First-principles data

Compound, Symmetry, Functional, Bulk modulus K [GPa], experiment
MoSn7Mg8Cu16Te32, "I-42m, No. 121", r²SCAN+rVV10, 51, -
BaCoN, Pnma, DFT (r2SCAN), 54, -
Sb2AsSe, "Cm, No. 8", r²SCAN+rVV10, 42, -
CaSrN2, "C2/m, No. 12", DFT (r2SCAN), 55, -
Au6Rb4Se3S2, "P31m, No. 157", r²SCAN+rVV10, 18, -
MgAs2, "I4_122, No. 98", DFT (r2SCAN), 43, -
NASICON-type silver titanium phosphate, -, DFT (r2SCAN), 139, -
CuNa4TeO6, "C2/c, No. 15", DFT (r2SCAN), 70, -
kyanite (Al2SiO5), -, DFT (r2SCAN), 192, "bulk modulus = 193 GPa (kyanite, with K' = 4)"
y-yttrium disilicate, -, DFT (r2SCAN), 116, "Y2Si2O7 (γ, P21/c): bulk modulus = 112 GPa (ceramic)"
Ba2CuGa, R3m, r²SCAN+rVV10, 15, -
AlGeP, "Imm2, No. 44", r²SCAN+rVV10, 84, -
PrLiP, "P6_3/mmc, No. 194", r²SCAN+rVV10, 75, -
perovskite calcium metaplumbate, -, r²SCAN+rVV10, 134, -
SnPd6Sb, "P4/mmm, No. 123", DFT (r2SCAN), 162, -
FeTiTe, F-43m, DFT (r2SCAN), 157, -
zeta-Fe2N-type ditungsten carbide, -, DFT (r2SCAN), 353, -
MoCu16Ca7S16, "C2/m, No. 12", DFT (r2SCAN), 83, -
Lu2CSe, "R-3m, No. 166", DFT (r2SCAN), 111, -
SnZnAg2Te3S, "Cm, No. 8", r²SCAN+rVV10, 50, -
MnSiF6, R-3, r²SCAN+U, 27, -
Sn16Zn7Cd8PdSb32, "P-4, No. 81", r²SCAN+rVV10, 48, -
BaSn2P2, P42mc, r²SCAN+rVV10, 43, -
Ti3Fe7O15, "Cc, No. 9", DFT (r2SCAN), 199, -